Calculated properties

Compound & Symmetry & System & Functional & Volume [Å³/atom] \\
\hline
Mo$_2$W$_2$ZrHf & Imm2 & under an applied pressure of 6 GPa & PET-OMAD-S (machine-learned potential) & 17.3 \\
PtTiSi & Pnma & (001) biaxial strain, ε = -1.5% & DFT-PBEsol & 14.3 \\